Calculated properties

Calculations on a neutral nickel-site vacancy (V_Ni) in NiPtMo₆ [P4/mmm] (calculated in a cell of 32 atoms) with HSE06 yield a DOS near EF (about ±0.4 eV) of 0.697 states/eV per atom. With PBEsol, we obtain for a niobium-for-tantalum substitution (Nb_Ta) in TaYGe [I4/mmm] (1 out of 10) a DOS near EF (about ±0.4 eV) of 0.871 states/eV per atom. With r2SCAN+D3(BJ)-ATM, we obtain for Sc₃SiSe₂ [C2/c] a DOS near EF (about ±0.4 eV) of 0.319 states/eV per atom. Calculations on neutral antisite zinc on the platinum sublattice (Zn_Pt) (4-fold site) in Zn₄PdPt₃Ba₂ [P4̄m2] (calculated in a cell of 30 atoms) with PBEsol yield a DOS near EF (about ±0.4 eV) of 0.370 states/eV per atom. Calculations on Ni substituting for Al in Ti2WAl [P4/mmm] (1 in 8) with r2SCAN yield a DOS near EF (about ±0.4 eV) of 0.707 states/eV per atom. Calculations on rhodium at a substitutional site (Rh_Ag) in Ag (1 out of 27) with r2SCAN+SOC (remark: doubtful) yield a DOS near EF (about ±0.4 eV) of 0.255 states/eV per atom. Calculations on MgSc5Se6 [C2/m] with PBEsol yield a DOS near EF (about ±0.4 eV) of 0.543 states/eV per atom, a VRH shear modulus G of 41.98 GPa, a Hill Young's modulus EH of 108.2 GPa, a Poisson's ratio (Hill) of 0.289, a longitudinal sound velocity vl (polycrystalline) of 5.281 km/s and a transverse wave speed cT in a polycrystalline solid of 2.877 km/s. Calculations on neutral antisite titanium on the cobalt sublattice (Ti_Co) in Al₃Co₂Ti₃ [P6̄2m] (calculated in a cell of 24 atoms) with vdW-DF2 yield a DOS near EF (about ±0.4 eV) of 0.817 states/eV per atom. Calculations on Ag substituting for V in VIr3 [Pm-3m] (1 in 8) with SCAN+rVV10 yield a DOS near EF (about ±0.4 eV) of 0.639 states/eV per atom. Calculations on B substituting for N in Hf2InN [R-3m] (1 in 7) with r2SCAN+SOC yield a DOS near EF (about ±0.4 eV) of 0.340 states/eV per atom. With LDA, we obtain for a neutral interstitial carbon atom (Cᵢ) in AlNi₂Mg [Fm3̄m] (calculated in a cell of 32 atoms) a DOS near EF (about ±0.4 eV) of 0.466 states/eV per atom. With r2SCAN+SOC, we obtain for Zr₅Te₄ [I4/m] a DOS near EF (about ±0.4 eV) of 0.632 states/eV per atom. With r2SCAN, we obtain for Ga₂₂Li₂Ge₃ [P1] (distant dopant pair) a DOS near EF (about ±0.4 eV) of 0.343 states/eV per atom. Calculations on a neutral germanium-site vacancy (V_Ge) (4-fold site) in Zn₄AgCa₂Ge₃ [P4̄m2] (calculated in a cell of 30 atoms) with LDA (remark: doubtful: the cell's symmetry or starting geometry may have kept it from a lower structure) yield a DOS near EF (about ±0.4 eV) of 0.353 states/eV per atom. Calculations on a tungsten-for-tantalum substitution (W_Ta) (site 1 of 2) in Ta₃ZrC₄ [C2/m] (8.33% W substitution) with AM05 yield a DOS near EF (about ±0.4 eV) of 0.306 states/eV per atom. Calculations on a tungsten-for-molybdenum substitution (W_Mo) (site 2 of 4) in AgPt₂Mo₉ [P2/m] (1 out of 18) with r2SCAN yield a DOS near EF (about ±0.4 eV) of 0.742 states/eV per atom.